{"formula": "Hf3Pd3Zn2", "sg": "P63/mcm", "case": "Cd on the Pd site (Cd(Pd)), 1 out of 12", "xc": "DFT (r2SCAN)", "density of states N(E) averaged over approximately EF ± 0.4 eV [states/eV per atom]": 0.563}
{"formula": "W3Cr2N5", "sg": "P-6m2", "case": "Nb on the W site (Nb(W)) (site 2 of 2), 1 out of 12", "xc": "DFT (r2SCAN)", "density of states N(E) averaged over approximately EF ± 0.4 eV [states/eV per atom]": 0.677}
{"formula": "LaYSbTe", "sg": "R3m", "case": "Bi on the Sb site (Bi(Sb)), 1 out of 7", "xc": "DFT (r2SCAN)", "density of states N(E) averaged over approximately EF ± 0.4 eV [states/eV per atom]": 0.442}
{"formula": "Au5AgSb", "sg": "P4/mmm", "case": "Cd on the Sb site (Cd(Sb)), 1 out of 4", "xc": "MS-B86bl", "density of states N(E) averaged over approximately EF ± 0.4 eV [states/eV per atom]": 0.349}
{"formula": "Sr2CaPt8Pd", "sg": "C2/m", "case": "neutral Pt vacancy (V(Pt)) (7-fold site), 36 atoms per supercell", "xc": "hybrid DFT (HSE06)", "density of states N(E) averaged over approximately EF ± 0.4 eV [states/eV per atom]": 0.452}
{"formula": "Sc6Ag5Cu", "sg": "Immm", "case": "neutral Ag vacancy (V(Ag)) (next to 6 Ag and 8 Sc), 24 atoms per supercell", "xc": "DFT (r2SCAN)", "density of states N(E) averaged over approximately EF ± 0.4 eV [states/eV per atom]": 0.859}
{"formula": "SnNbVS6", "sg": "P3m1", "case": "P on the S site (P(S)) (site 5 of 6), dopant: P, 4.17%", "xc": "r2SCAN+D3(BJ)", "remark": "doubtful: the cells may differ in a second way, such as a distortion that only some of them made, so their differences needn't come from the stated change", "density of states N(E) averaged over approximately EF ± 0.4 eV [states/eV per atom]": 0.342, "electron spin polarization in an energy window around EF [%]": 37.30, "total spin magnetic moment of the cell [μ_B]": 3.68, "maximum spin magnetic moment on a single atom [μ_B]": 1.296}
{"formula": "Ta3W3C2N4", "sg": "P3m1", "case": "P on the N site (P(N)) (site 3 of 4), 1 out of 16", "xc": "HSE12s", "density of states N(E) averaged over approximately EF ± 0.4 eV [states/eV per atom]": 0.134}
{"formula": "TiPtS2Te2", "sg": "P1", "xc": "rev-vdW-DF2", "remark": "doubtful: it relaxed to a cell whose proportions differ from the given one's by over 8%", "density of states N(E) averaged over approximately EF ± 0.4 eV [states/eV per atom]": 0.292}
{"formula": "Co2WSi2", "sg": "I4/mmm", "case": "Ti on the W site (Ti(W)), 1 out of 5", "xc": "HSE12s", "remark": "doubtful: the average over energy may be far from the value at the Fermi level itself, and can even change the other way", "density of states N(E) averaged over approximately EF ± 0.4 eV [states/eV per atom]": 0.259}
{"formula": "ScNi2Ga", "sg": "Fm-3m", "case": "neutral Ni-on-Sc antisite, 32-atom cell", "xc": "optPBE-vdW", "density of states N(E) averaged over approximately EF ± 0.4 eV [states/eV per atom]": 0.688}
{"formula": "TaNbMo2", "sg": "P4/mmm", "case": "Zr on the Ta site (Zr(Ta)), 1 out of 8", "xc": "DFT (PBEsol)", "density of states N(E) averaged over approximately EF ± 0.4 eV [states/eV per atom]": 0.712}
{"formula": "In5NAs4", "sg": "Imm2", "xc": "r2SCAN+rVV10", "density of states N(E) averaged over approximately EF ± 0.4 eV [states/eV per atom]": 0.039}
{"formula": "La2Cu3Ga", "sg": "Fmmm", "case": "neutral La-on-Ga antisite defect (La(Ga)), 36 atoms per supercell", "xc": "DFT (PBEsol)", "density of states N(E) averaged over approximately EF ± 0.4 eV [states/eV per atom]": 0.822}
{"formula": "TiTa3V8", "sg": "P3m1", "case": "neutral vanadium vacancy (Vac(V)) (site 1 of 4), 36 atoms per supercell", "xc": "hybrid DFT (HSE06)", "density of states N(E) averaged over approximately EF ± 0.4 eV [states/eV per atom]": 0.924}
{"formula": "SnSbTe3", "sg": "P21/m", "case": "Si on the Sb site (Si(Sb)), 1 out of 8", "xc": "BEEF-vdW", "density of states N(E) averaged over approximately EF ± 0.4 eV [states/eV per atom]": 0.481}
{"formula": "YAuSi", "sg": "P31m", "xc": "r2SCAN+SOC", "density of states N(E) averaged over approximately EF ± 0.4 eV [states/eV per atom]": 0.187}
{"formula": "YbAu4", "sg": "C2/m", "case": "In substituting for Au, 1 in 24", "xc": "MS-B86bl", "remark": "doubtful", "density of states N(E) averaged over approximately EF ± 0.4 eV [states/eV per atom]": 0.300}
{"formula": "NiAs-type aluminum phosphide", "sg": "P63/mmc", "xc": "PBEsol+D3", "density of states N(E) averaged over approximately EF ± 0.4 eV [states/eV per atom]": 0.184}
{"formula": "Y2Rh2In", "sg": "C2/m", "xc": "r2SCAN+SOC", "density of states N(E) averaged over approximately EF ± 0.4 eV [states/eV per atom]": 0.606}
{"formula": "Ru3IrCu2Al6", "sg": "P4/mmm", "xc": "BEEF-vdW", "density of states N(E) averaged over approximately EF ± 0.4 eV [states/eV per atom]": 0.484}
{"formula": "LaCu6In6", "sg": "C2/m", "case": "Au on the Cu site (Au(Cu)) (site 1 of 2), 1 out of 12", "xc": "DFT (PBEsol)", "density of states N(E) averaged over approximately EF ± 0.4 eV [states/eV per atom]": 0.274}
{"formula": "ZnOsF6", "sg": "R-3", "case": "Nb on the Os site (Nb(Os)), 1 out of 4", "xc": "DFT (r2SCAN)", "remark": "doubtful: the run may have ended in a false, metastable or unconverged electronic or spin state", "density of states N(E) averaged over approximately EF ± 0.4 eV [states/eV per atom]": 0.366, "electron spin polarization in an energy window around EF [%]": -73.46, "maximum spin magnetic moment on a single atom [μ_B]": 1.057}
{"formula": "Ca6Zn5Sn", "sg": "Immm", "xc": "DFT (PBEsol)", "density of states N(E) averaged over approximately EF ± 0.4 eV [states/eV per atom]": 0.568, "polycrystalline shear modulus in the Voigt-Reuss-Hill approximation [GPa]": 23.63, "Hill-averaged Young's modulus [GPa]": 58.76, "Poisson's ratio (Voigt–Reuss–Hill average)": 0.243, "longitudinal wave velocity of the polycrystalline aggregate [km s⁻¹]": 4.216, "isotropic aggregate VS [km s⁻¹]": 2.455}
{"formula": "Ta3ReS6Se2", "sg": "Cm", "xc": "r2SCAN+D3(BJ)-ATM", "density of states N(E) averaged over approximately EF ± 0.4 eV [states/eV per atom]": 0.339}
{"formula": "Pd2CoCuO4", "sg": "P2/m", "xc": "DFT (PBEsol)", "density of states N(E) averaged over approximately EF ± 0.4 eV [states/eV per atom]": 0.620, "electron spin polarization in an energy window around EF [%]": -13.22, "maximum spin magnetic moment on a single atom [μ_B]": 0.466}
{"formula": "Ti2Rh", "sg": "I4/mmm", "case": "Nb on the Ti site (Nb(Ti)), dopant: Nb, 2.78%", "xc": "hybrid DFT (HSE06)", "density of states N(E) averaged over approximately EF ± 0.4 eV [states/eV per atom]": 0.342}
{"formula": "Pt2S2SeTe", "sg": "P3m1", "case": "As on the Te site (As(Te)) (site 2 of 2), 1 out of 6", "xc": "rVV10", "density of states N(E) averaged over approximately EF ± 0.4 eV [states/eV per atom]": 0.254}
{"formula": "Zr10MnSb5", "sg": "C2", "case": "neutral Zr vacancy (V(Zr)) (15-fold site), 32 atoms per supercell", "xc": "DFT (LDA)", "density of states N(E) averaged over approximately EF ± 0.4 eV [states/eV per atom]": 0.929, "electron spin polarization in an energy window around EF [%]": -1.57, "total spin magnetic moment of the cell [μ_B]": 5.415, "maximum spin magnetic moment on a single atom [μ_B]": 3.262}
{"formula": "Ge3Bi2Te6", "sg": "P1", "xc": "v2-sregTM", "density of states N(E) averaged over approximately EF ± 0.4 eV [states/eV per atom]": 0.257}
{"formula": "Co3Ni3Cu4", "sg": "P3m1", "xc": "OFR2", "density of states N(E) averaged over approximately EF ± 0.4 eV [states/eV per atom]": 0.808, "electron spin polarization in an energy window around EF [%]": -46.97, "maximum spin magnetic moment on a single atom [μ_B]": 1.800}
{"formula": "Ti4H7F", "sg": "P-43m", "xc": "DFT (PBEsol)", "density of states N(E) averaged over approximately EF ± 0.4 eV [states/eV per atom]": 0.533, "electron spin polarization in an energy window around EF [%]": 19.32, "maximum spin magnetic moment on a single atom [μ_B]": 0.356, "energy of mixing ΔE_mix (reference states: TiH2 and TiF2, both in space group Fm-3m) [meV atom⁻¹]": 89.95}